Calculated properties

Task: estimate the ωB97X-D3(BJ) result for the gas-phase oxidative addition Ru(C2H5)Cp(CO) + CH3OH → RuH(C2H5)(CH3O)Cp(CO) (remark: a species has a lower, rearranged form; the path may end in a higher isomer of the product).
Answer: d(O–H) of the broken bond in the product 3.27 Å and Mayer bond order between the formerly bonded O and H atoms in the product 0.00